Calculated properties

| Compound | Symmetry | Method | Remark | Top optical phonon [cm-1] |
|---|---|---|---|---|
| Fe5 Ni6 Si1 | C2/m, No. 12 | DFT (PBEsol) | without LO-TO splitting | 342 |
| Al2 As2 Ga1 P1 | Imm2, No. 44 | DFT (PBEsol) | without LO-TO splitting | 424 |